## C<sub>8</sub>H<sub>15</sub>NO<sub>6</sub> [P2<sub>1</sub>]
r2SCAN+rVV10 results
average C Bader charge: 0.68 e
average H Bader charge: 0.20 e
average O Bader charge: -1.19 e
average N Bader charge: -1.31 e

## Nb<sub>14</sub>VPt [P4/mmm]
r²SCAN results
average Nb Bader charge: 0.11 e
average V Bader charge: 0.27 e
average Pt Bader charge: -1.85 e

## La2Rh6GeB [Pmmn]
r²SCAN results
average La Bader charge: 1.56 e
average Rh Bader charge: -0.55 e
average Ge Bader charge: 0.10 e
average B Bader charge: 0.06 e

## C15H12ClN3O5 [P21]
r2SCAN+rVV10 results
average C Bader charge: 0.30 e
average H Bader charge: 0.17 e
average O Bader charge: -0.94 e
average N Bader charge: -0.50 e
average Cl Bader charge: -0.25 e

## Rh<sub>2</sub>ZrGa [Fm-3m]
r²SCAN results
average Rh Bader charge: -0.98 e
average Zr Bader charge: 1.70 e
average Ga Bader charge: 0.27 e

## Sr<sub>3</sub>AgBi<sub>3</sub> [C2/m]
r2SCAN+rVV10 results
average Sr Bader charge: 1.37 e
average Ag Bader charge: -0.41 e
average Bi Bader charge: -1.23 e

## Ba<sub>3</sub>SrNi<sub>2</sub> [C2/m]
r2SCAN+rVV10 results
average Ba Bader charge: 0.61 e
average Sr Bader charge: 0.56 e
average Ni Bader charge: -1.14 e

## Sr6MgAl [I4/mmm]
r²SCAN results
average Sr Bader charge: 0.63 e
average Mg Bader charge: -1.51 e
average Al Bader charge: -2.28 e

## Cs<sub>3</sub>CuSn<sub>4</sub> [Pmmn]
r²SCAN results
average Cs Bader charge: 0.73 e
average Cu Bader charge: -0.29 e
average Sn Bader charge: -0.47 e

## Gd<sub>3</sub>Ni<sub>6</sub>Si<sub>2</sub> [Im-3m]
r²SCAN results
average Gd Bader charge: 1.30 e
average Ni Bader charge: -0.49 e
average Si Bader charge: -0.45 e

## Y<sub>3</sub>Ru<sub>2</sub>Zn<sub>4</sub> [C2/m]
r²SCAN results
average Y Bader charge: 1.61 e
average Ru Bader charge: -1.31 e
average Zn Bader charge: -0.56 e

## La2CuSb4 [P-4m2]
r2SCAN+rVV10 results
average La Bader charge: 1.51 e
average Cu Bader charge: -0.29 e
average Sb Bader charge: -0.69 e

## Mg<sub>5</sub>In<sub>4</sub>Al [P4/mmm]
r²SCAN results
average Mg Bader charge: 1.47 e
average In Bader charge: -1.44 e
average Al Bader charge: -1.60 e

## La4SnSe2S [Imma]
r2SCAN+rVV10 results
average La Bader charge: 1.56 e
average Sn Bader charge: -1.78 e
average Se Bader charge: -1.46 e
average S Bader charge: -1.53 e

## Fe<sub>3</sub>B<sub>7</sub>O<sub>14</sub> [Cc]
r2SCAN+U results
average Fe Bader charge: 1.65 e
average B Bader charge: 2.44 e
average O Bader charge: -1.57 e

## Ba<sub>2</sub>Ag<sub>6</sub>AuZn [C2/m]
r²SCAN results
average Ba Bader charge: 1.34 e
average Ag Bader charge: -0.33 e
average Au Bader charge: -0.72 e
average Zn Bader charge: 0.05 e

## CoRh<sub>2</sub>Zn [Fm-3m]
r²SCAN results
average Co Bader charge: 0.51 e
average Rh Bader charge: -0.46 e
average Zn Bader charge: 0.41 e

## BaSn<sub>2</sub>O<sub>3</sub> [Pnn2]
r²SCAN results
average Ba Bader charge: 1.60 e
average Sn Bader charge: 1.25 e
average O Bader charge: -1.37 e

## ZnAl2Se2S2 [Pm]
r²SCAN results
average Zn Bader charge: 0.86 e
average Al Bader charge: 2.29 e
average Se Bader charge: -1.26 e
average S Bader charge: -1.46 e

## C<sub>20</sub>H<sub>18</sub>CdN<sub>8</sub>O<sub>10</sub> [P-1]
r2SCAN+rVV10 results
average Cd Bader charge: 1.45 e
average C Bader charge: 0.72 e
average O Bader charge: -1.20 e
average N Bader charge: -1.31 e
average H Bader charge: 0.37 e

## Mg<sub>4</sub>Ag<sub>4</sub>Zn<sub>3</sub> [I4/mmm]
r²SCAN results
average Mg Bader charge: 1.56 e
average Ag Bader charge: -0.95 e
average Zn Bader charge: -0.81 e

## La<sub>6</sub>Si<sub>2</sub>BiTe<sub>3</sub> [C2/m]
r2SCAN+rVV10 results
average La Bader charge: 1.56 e
average Si Bader charge: -1.92 e
average Bi Bader charge: -1.55 e
average Te Bader charge: -1.33 e

## K<sub>2</sub>HgZn<sub>2</sub>H<sub>6</sub> [P-1]
r²SCAN results
average K Bader charge: 0.84 e
average Hg Bader charge: -0.05 e
average Zn Bader charge: 0.67 e
average H Bader charge: -0.49 e

## Na2CuFeF7 [C2/c]
r2SCAN+U results
average Na Bader charge: 0.92 e
average Cu Bader charge: 1.46 e
average Fe Bader charge: 2.14 e
average F Bader charge: -0.78 e